We ran PBE on the (010) surface of Ni2GeSi in P21/m (8.5 Å film) and found that its work function is 4.7 eV.
We ran MACE-MPA-0 (machine-learned potential) on a VCo₂NiSi₂(100) slab in #31 (7.3 Å thick film) and found that its surface energy is 2.4 J/m2.